AlSc (P4mm) | DFT (r2SCAN) (remark: the magnetic order is undecided) | max. atomic moment 0.62 Bohr magnetons | spontaneous magnetization 0.04 T | modulus of the electron spin polarization P(EF) 4 %